Calculated properties

HSEsol run on Hf2Ta5C7 (R-3m, no. 166), substitutional W impurity at the Ta site (site 1 of 3), with 20% tungsten finished: density of electronic states g(E) within roughly 0.4 eV on either side of the Fermi level = 0.227 states/eV per atom
PBEsol run on Ca3PdNi (P2_1/m, no. 11) finished: theoretical Eg = 0.00 eV
HSE06 run on K2OsBr6 (potassium hexabromoosmate(IV)) (C2/m, no. 12), (001) surface plane, 5.9 Å slab finished: surface formation energy = 0.05 J m-2
HSE06 run on WPt4Cu3 (I4/mmm, no. 139), (100) surface plane, 5.8 Å slab finished: theoretical Eg = 0.00 eV
HSE06 run on InAuAs2 (C2/m, no. 12), (010) surface plane, 3.7 Å slab finished: CBM depth below vacuum = 4.14 eV
PBEsol run on TiAl2 (P63/mmc), V substituting for Ti, 1 in 12 finished: substitution energy E_sub = 1.02 eV
HSE06 run on Ag2ZnSnS3Te (P1, no. 1), substitutional Se impurity at the S site (site 2 of 2), 1 out of 15 (remark: doubtful: it includes the strain energy of another functional's geometry) finished: substitution energy E_sub = 0.03 eV
WC run on diamond (carbon), substitutional Cl atom, 1 out of 54 finished: theoretical widest gap in the density of states around EF = 1.858 eV, theoretical E_gap (HOMO-LUMO) = 0.000 eV; vs measured: undoped C (diamond, Fd-3m): band gap = 5.5 eV (300 K)